Computed values

When a neutral He interstitial in MgY2Rh (P4/mmm) (32-atom cell) is calculated with r²SCAN, the max. displacement of host atoms is 0.186 Å.
We ran r²SCAN on neutral Li at an interstitial site in trigonal TiSi3TaC5 (P3m1) (40-atom cell) and found that its max. displacement of host atoms is 0.094 Å.
We ran r²SCAN on a neutral Cl-on-S antisite defect in tetragonal InBa3S4Cl (I4/mcm) (36-atom cell) and found that its max. displacement of host atoms is 0.265 Å.
We ran r²SCAN on the neutral H self-interstitial in cubic RuLaNaH6 (F-43m) (72-atom cell) and found that its max. displacement of host atoms is 0.556 Å.
When neutral O at an interstitial site in tetragonal Ru2SrGeP (I4mm) (25-atom cell) is calculated with r²SCAN, the max. displacement of host atoms is 0.329 Å.
We ran r²SCAN on a neutral Hf vacancy (site 3 of 3) in trigonal W3Hf3C4Si2 (P3m1) (48-atom cell) (remark: doubtful: the cells may differ in a second way, such as a distortion that only some of them made, so their differences needn't come from the stated change) and found that its max. displacement of host atoms is 0.208 Å.
We ran r²SCAN on neutral B at an interstitial site in trigonal Zn3PdPt2Zr3 (P31m) (27-atom cell) and found that its max. displacement of host atoms is 0.457 Å.
We ran r²SCAN on neutral H at an interstitial site in tetragonal InSb2O4Br (P4/mmm) (32-atom cell) and found that its max. displacement of host atoms is 0.635 Å.
When a neutral Hf interstitial in Hf2Zr2SSe7 (P3m1) (48-atom cell) is calculated with r2SCAN+D3(BJ), the max. displacement of host atoms is 0.077 Å.
When neutral Cu at an interstitial site in rhombohedral LiSbS2 (R-3) (48-atom cell) is calculated with r²SCAN, the max. displacement of host atoms is 3.966 Å.
When neutral N at an interstitial site in monoclinic ZrSc3 (C2/m) (32-atom cell) is calculated with r²SCAN, the max. displacement of host atoms is 0.134 Å.
We ran r²SCAN on a neutral Li interstitial in RbKAgP (P21/m) (32-atom cell) and found that its max. displacement of host atoms is 0.435 Å.
We ran r²SCAN on neutral O at an interstitial site in orthorhombic Al2Ga3B3P8 (P222) (32-atom cell) and found that its max. displacement of host atoms is 0.514 Å.
We ran r²SCAN on neutral O at an interstitial site in tetragonal ZrScSi (P4/nmm) (24-atom cell) and found that its max. displacement of host atoms is 0.108 Å.
When the neutral Se self-interstitial in hexagonal ordered WSe1.5Te0.5 (P-6m2) (48-atom cell) is calculated with r2SCAN+rVV10, the max. displacement of host atoms is 1.639 Å.
When a neutral Sn interstitial in Sn2Ge13Si (Cm) (32-atom cell) is calculated with r²SCAN (remark: doubtful: a label or description may not fit the structure that was computed), the max. displacement of host atoms is 2.365 Å.
When neutral C at an interstitial site in monoclinic AlIrMo4Nb2 (Pm) (32-atom cell) is calculated with r²SCAN, the max. displacement of host atoms is 0.422 Å.
When a neutral La vacancy in LaPdGaN (P4/nmm) (32-atom cell) is calculated with r²SCAN, the max. displacement of host atoms is 0.334 Å.
When a neutral Ta vacancy (site 1 of 3) in triclinic Mo8WTa3 (P1) (24-atom cell) is calculated with r²SCAN, the max. displacement of host atoms is 0.097 Å.
When a neutral Mo-on-Ta antisite in Ta2W3Mo2 (C2/m) (28-atom cell) is calculated with r²SCAN, the max. displacement of host atoms is 0.032 Å.
When a neutral Pd vacancy (site 3 of 3) in hexagonal Pd7B3 (P6_3mc) (40-atom cell) is calculated with r²SCAN, the max. displacement of host atoms is 0.145 Å.
We ran r²SCAN on a neutral Cl interstitial in RbGeVCl6 (P312) (27-atom cell) and found that its max. displacement of host atoms is 0.873 Å.
When a neutral Al vacancy (site 2 of 2) in monoclinic Al2Ga4N3P3 (P2) (24-atom cell) is calculated with r²SCAN, the max. displacement of host atoms is 0.592 Å.
When a neutral Ir vacancy in tetragonal Zn2Ir2B (P4/mbm) (40-atom cell) is calculated with r²SCAN, the max. displacement of host atoms is 0.205 Å.
We ran r²SCAN on a neutral B interstitial in Mg2Cu3Ge (R-3m) (24-atom cell) and found that its max. displacement of host atoms is 0.711 Å.
When a neutral Si vacancy (8-fold site) in triclinic Sc3Si5 (P1) (32-atom cell) is calculated with r²SCAN, the max. displacement of host atoms is 0.157 Å.
When neutral H at an interstitial site in monoclinic Si11C3 (Cm) (42-atom cell) is calculated with r²SCAN, the max. displacement of host atoms is 0.778 Å.
We ran r²SCAN on the neutral Rb self-interstitial in trigonal Mo2InRbO8 (P-3m1) (36-atom cell) and found that its max. displacement of host atoms is 0.130 Å.
We ran PBEsol on neutral O at an interstitial site in hexagonal ScSe (P6_3/mmc) (36-atom cell) and found that its max. displacement of host atoms is 0.503 Å.
We ran r2SCAN+rVV10 on the neutral Co self-interstitial in monoclinic CoTeBr (C2/m) (36-atom cell) (remark: doubtful) and found that its max. displacement of host atoms is 0.133 Å.
We ran r²SCAN on the neutral Bi self-interstitial in monoclinic BiLa4AsSe2 (P2/m) (32-atom cell) and found that its max. displacement of host atoms is 2.526 Å.
We ran HSE06 on a neutral O vacancy (site 2 of 5) in monoclinic Sn3GeO5 (P2_1) (36-atom cell) and found that its max. displacement of host atoms is 0.390 Å.